Computed values

formula & space group & case & experiment & functional & remark & result \\
\hline
Ba$_{3}$Sn$_{2}$Te$_{7}$ & I4/mmm & at p = 1 GPa & - & PBEsol & - & lattice constant a 5.508 angstrom; unit cell dimension c 27.83 angstrom; crystal density 6.068 g/cm3; mean nearest-neighbour (NN) spacing 2.993 angstrom; minimum distance from Te to its nearest neighbors 2.722 angstrom; longest Te bond length in the first coordination shell 3.149 angstrom \\
Cd$_{5}$HgTe$_{6}$ & P-3m1 & - & - & PBEsol & - & crystal density 7.809 g/cm3; mean nearest-neighbour (NN) spacing 2.998 angstrom; lattice constant a 4.237 angstrom; unit cell dimension c 20.91 angstrom; average Te-site bond length (6 nearest neighbors) 3.003 angstrom \\
BIn$_{2}$Sb$_{3}$ & P-3m1 & -2% (11-20) biaxial strain & - & r2SCAN & - & mean density of states in a window of roughly ±0.2 eV centred on E$_{F}$ 0.424 states/eV per atom; mean biaxial stress (tension positive) -1.954 GPa \\
AlLuO$_{3}$ & I4/mcm & - & - & WC & doubtful: it includes the strain energy of another functional's geometry & enthalpy of formation -3.27 eV/atom \\
MoS$_{3}$TeW & P3m1 & - & - & HSE06 & - & computed VBM–CBM gap 0.49 eV \\
Hg$_{2}$PbSSe$_{2}$ & P-3m1 & - & - & PBE & - & V/N 25.0 Å³/atom \\
PdSi$_{2}$Ti & P2$_{1}$/m & +1.2% shear deformation between [001] and [010] & - & PBE & - & mean density of states in a window of roughly ±0.2 eV centred on E$_{F}$ 0.329 states/eV per atom \\
Co$_{4}$MoNi$_{3}$ & P-4m2 & - & - & PBE & - & magnetization M 0.70 μ_B/atom \\
Cd$_{2}$Co$_{3}$Cu$_{3}$N$_{2}$ & P-4m2 & (001) in-plane biaxial strain of +2.4%, no out-of-plane cell relaxation & - & HSE03 & - & largest on-site spin moment 1.718 Bohr magnetons \\
CuZnTi2O6 & R3 & - & - & PBE & doubtful & mean density of states in a window of roughly ±0.2 eV centred on E$_{F}$ 0.411 states/eV per atom; largest on-site spin moment 0.591 Bohr magnetons \\
MoSe$_{2}$ & - & freestanding sheet, -1.5% equibiaxial in-plane strain & - & PBE & - & strain energy per atom 6.672 meV/atom; avg. in-plane σ$_{2D}$ (tension > 0) -2.074 N/m \\
Co2Ti2SiGe & P-6m2 & on the lattice of Co2Ni2SiGe & - & PBE & - & mean density of states in a window of roughly ±0.2 eV centred on E$_{F}$ 0.895 states/eV per atom; spin polarization near E$_{F}$ -4.04 %; largest on-site spin moment 0.783 Bohr magnetons \\
AlGa2N3 & Cmc21 & +2.4% uniaxial strain along [010] & - & PBEsol & - & strain energy per atom 5.736 meV/atom; uniaxial stress σ (positive in tension) 7.100 GPa \\
Br$_{12}$Cs$_{4}$GaNb & R-3m & uniaxial strain ∥ [1-100]: +0.5% & - & PBE & - & V/N 39.4 Å³/atom \\
CaO$_{6}$SrTa$_{2}$ & I-42m & - & - & PBEsol & - & mean density of states in a window of roughly ±0.2 eV centred on E$_{F}$ 0.263 states/eV per atom \\
O$_{3}$ScTi & P3m1 & at p = 5 GPa & - & r2SCAN & - & magnetization M 0.20 μ_B/atom \\
NbSi$_{4}$Ti & F222 & uniaxial strain ∥ [100]: +0.8% & - & PBEsol & - & longest Si bond length in the first coordination shell 3.237 angstrom; average transverse strain -0.112 % \\
BrLuS & Pmmn & - & - & vdW-DF-cx & - & V/N 26.8 Å³/atom \\
MoSSe & - & freestanding sheet, +2% equibiaxial in-plane strain & - & Stillinger-Weber (force field) & - & strain energy per atom 9.067 meV/atom; avg. in-plane σ$_{2D}$ (tension > 0) 2.316 N/m \\
I$_{6}$In$_{4}$Pb & Pbam & - & - & PBEsol & - & enthalpy of formation -0.65 eV/atom \\
K$_{2}$Mn$_{2}$O$_{19}$Ti$_{7}$ & C2/m & - & - & PBE+U & - & enthalpy of formation -2.93 eV/atom \\
C$_{2}$SiV & P6$_{3}$mc & uniaxial strain ∥ [1-100]: -1.5% & - & r2SCAN & - & V/N 10.8 Å³/atom \\
C$_{5}$Ge$_{2}$PbSi$_{6}$ & R3m & - & - & PET-OMAD-S (machine-learned potential) & - & enthalpy of formation 0.37 eV/atom \\
MnNiP & P-62m & - & - & PBEsol & - & magnetization M 0.73 μ_B/atom \\
AlMoN$_{2}$ & P-3m1 & - & - & revPBE & - & enthalpy of formation -0.71 eV/atom \\
Co$_{2}$PtSi$_{4}$Zr & Pm & at p = 8 GPa & - & PBEsol & - & V/N 13.0 Å³/atom \\
CdCl$_{2}$ & P4$_{2}$/mnm & - & - & r2SCAN & - & E − E(Pnnm) 3.11 meV/atom \\
B2 ZrRu & Pm-3m & - & formation enthalpy -150 kJ/mol (calorimetry) & PBEsol & - & enthalpy of formation -0.64 eV/atom \\
Ni$_{2}$PdPt & Pmm2 & - & - & PBEsol & - & magnetization M 0.54 μ_B/atom \\
HfS$_{4}$Sn & Cmmm & uniaxial strain ∥ [100]: -1.5% & - & PBEsol & - & mean density of states in a window of roughly ±0.2 eV centred on E$_{F}$ 0.083 states/eV per atom; strain energy per atom 2.970 meV/atom; uniaxial stress σ (positive in tension) -2.716 GPa \\
InIrMnNi & F-43m & - & - & PET-OMat-S (machine-learned potential) & - & frequency of the lowest Γ-point optical mode (negative values denote imaginary frequencies) 129.4 cm⁻¹ \\
Mo4Se7Te & Cm & +2% uniaxial strain along [001], other dimensions held & - & LDA & - & computed VBM–CBM gap 0.73 eV \\